| Crystal | Symmetry | System | Method | Remark | Result |
|---|---|---|---|---|---|
| permingeatite (Cu3SbSe4) | - | - | HSE03 | - | D(E) averaged from about 0.4 eV below to about 0.4 eV above E_F 0.088 states/eV per atom |
| AuSbTe2 | Cmmm | neutral Sb-on-Te antisite, 32-atom cell | HSEsol | - | D(E) averaged from about 0.4 eV below to about 0.4 eV above E_F 0.401 states/eV per atom |
| SrMg5SeS5 | P1 | - | PET-OMAD-S (machine-learned potential) | - | Hill shear modulus 43.41 GPa; polycrystalline Young's modulus (Hill) 107.2 GPa; frequency of the highest optical mode at Γ in the computed cell 338.9 cm⁻¹; enthalpy of mixing ΔH_mix from the C2/m end members SrMg5Se6 and SrMg5S6 6.065 meV/atom; Hill-averaged Poisson ratio 0.235; polycrystalline longitudinal sound velocity 6.251 km/s |
| Sn2Mg(110) surface | C2/m, no. 12 | d_slab = 9.2 Å | r2SCAN | doubtful: it includes the strain energy of another functional's geometry | γ_surf 0.49 J/m2 |